Within r2SCAN+rVV10, orthorhombic yttrium indium selenide (Y$_3$InSe$_6$) in Cmc2$_1$ is found to have a density of 5.34 g/cc, a formation energy with respect to competing phases of 17 meV per atom and a cohesive energy E$_c$ of 4.98 eV atom⁻¹.
MnAg3In2 in Pm was studied in r2SCAN meta-GGA, where its density equals 9.01 g/cc, its formation energy with respect to competing phases equals 32 meV per atom, its cohesive energy E$_c$ equals 2.79 eV atom⁻¹ and its N(E$_F$) equals 0.25 per eV per atom.
Within r2SCAN meta-GGA, tetragonal Co-Zn compound CoZn in P4/mmm is found to have a density of 8.55 g/cc and a N(E$_F$) of 0.35 per eV per atom.
Ag3Pb2Ge3P6 in I-43m was studied in r2SCAN meta-GGA, where its density equals 6.30 g/cc, its formation energy with respect to competing phases equals 4 meV per atom and its cohesive energy E$_c$ equals 3.35 eV atom⁻¹.